At the r²SCAN+rVV10 level, an inhibitor layer of iodoethane (bound by EtI → C2H5* + I*) on pristine (100) surface of TiN (1.78 nm² supercell) (remark: this method missed its lab check on layers' densities and losses; its electronic state is in doubt) shows a differential reaction energy per molecule between coverages of 0 and 0.6 nm⁻² of -2.29 eV. At the transition-state theory on rev-vdW-DF2//r²SCAN+rVV10 level, the reaction HfCl4 → HfCl3* + Cl* at a full inhibitor layer of CF3C2H4SH (bound by CF3C2H4SH → C3H4SF3* + ½ H2; 6.1 per nm²), less one molecule per cell, on clean Cu(111) surface (cell footprint 1.48 nm², gas pressure set to 10 Pa) (remark: not checked against measurements; the inhibitors move aside, over an unknown barrier; the reference layer relaxed to a lower form; the top may be a constrained point on the way into the layer; with estimated vibrations) shows a log10 of the first-order rate constant for reaction of the adsorbed species, in s⁻¹, at 250 °C of -4.2. According to r²SCAN+rVV10, HfCl4 adsorbed on a full inhibitor layer of butyltrihydroxysilane (bound by Si(nBu)(OH)3 + OH* → SiC4H11O3* + H2O; 4.2 per nm²) on amorphous HfO₂ with 6.7 OH/nm² (1.19 nm² supercell) (remark: one patch of a glass that a learned potential made; the reference layer relaxed to a lower form) has a shortest Hf–H distance between the molecule and an inhibitor (Hf in the molecule, H in the inhibitor) of 3.17 Å, a Hf height of the precursor above the pristine layer's top heavy atom of 0.2 Å and a Bader net charge of the adsorbate of 0.01 e. At the transition-state theory on optB88-vdW//r²SCAN+rVV10 level, bis(ethylcyclopentadienyl)ruthenium adsorbed on a full inhibitor layer of aniline (bound by aniline → C6H6N* + H*; 1.4 per nm²), less one molecule per cell, on dried amorphous SiO₂ surface exposing strained Si sites (free OH density 1.4 nm⁻²) (cell footprint 1.45 nm², gas pressure set to 10 Pa) (remark: not checked against measurements; crowded by its periodic images; one patch of a glass that a learned potential made; the slab has a lower form; with estimated vibrations) shows a common logarithm of the fraction of sites occupied by the intact molecule at equilibrium at 250 °C, disregarding reactions of -1.8.